Task: estimate the hybrid DFT (HSE06) result for In3RbS5 (space group No. 10).
Answer: calculated band gap 2.1 eV

Q: What does DFT (r2SCAN) give for ScIr5P (space group P4/mmm)?
A: The calculated band gap is 0.0 eV.

Q: What does hybrid DFT (HSE06) give for Ti2Ce2O5Se2 (space group No. 139)?
A: The calculated band gap is 0.3 eV.

Q: What does hybrid DFT (HSE06) give for MnBi2Ba3O9 (space group No. 164)?
A: The calculated band gap is 0.0 eV.

Q: What does hybrid DFT (HSE06) give for CdCu2O4 (space group No. 88)?
A: The calculated band gap is 1.8 eV.

Q: What does hybrid DFT (HSE06) give for Cu2AgCsI4 (space group No. 23)?
A: The calculated band gap is 3.6 eV.

Q: What does hybrid DFT (HSE06) give for Zn2InVO6 (space group C2/c)?
A: The calculated band gap is 4.0 eV.

Task: estimate the hybrid DFT (HSE06) result for SmNpN2Te (space group P21/m) (remark: 4f levels left out).
Answer: calculated band gap 0.8 eV

Q: What does hybrid DFT (HSE06) give for C5H4BaN2O5 (space group No. 2)?
A: The calculated band gap is 4.9 eV.

Q: What does hybrid DFT (HSE06) give for Cu3Al2Se6O18 (space group No. 14)?
A: The calculated band gap is 3.2 eV.

Task: estimate the hybrid DFT (HSE06) result for Pu3CeK3Se8 (space group No. 166).
Answer: calculated band gap 0.4 eV

Task: estimate the hybrid DFT (HSE06) result for SnSr3S4 (space group No. 47).
Answer: calculated band gap 2.0 eV

Task: estimate the r2SCAN+U result for Rb2Co[B6O7(OH)6]2·4H2O (space group No. 2).
Answer: calculated band gap 4.0 eV

Q: What does DFT (r2SCAN) give for GaRh6Hf (space group No. 123)?
A: The calculated band gap is 0.0 eV.

Q: What does hybrid DFT (HSE06) give for Cr3GaNa4O8 (space group No. 166)?
A: The calculated band gap is 4.9 eV.

Q: What does hybrid DFT (HSE06) give for V3O4F2 (space group No. 31)?
A: The calculated band gap is 1.3 eV.

Q: What does hybrid DFT (HSE06) give for MnP2O7 (space group No. 2)?
A: The calculated band gap is 3.1 eV.

Task: estimate the hybrid DFT (HSE06) result for C14H10Au2CuN6 (space group P21/c).
Answer: calculated band gap 4.0 eV

Task: estimate the r2SCAN+rVV10 result for Cu2NiBa8 (space group No. 12).
Answer: calculated band gap 0.0 eV

Task: estimate the hybrid DFT (HSE06) result for TiFeTe2 (space group No. 53).
Answer: calculated band gap 0.0 eV

Task: estimate the GW (G0W0@r2SCAN) result for Li2SnO6H6 (space group No. 14).
Answer: calculated band gap 7.4 eV

Q: What does r2SCAN+rVV10 give for Ag2BaSiSe2S2 (space group No. 42)?
A: The calculated band gap is 1.0 eV.

Task: estimate the hybrid DFT (HSE06) result for MoTlRbBr6 (space group No. 163).
Answer: calculated band gap 1.1 eV

Task: estimate the hybrid DFT (HSE06) result for PdSc2Si2 (space group No. 12).
Answer: calculated band gap 0.0 eV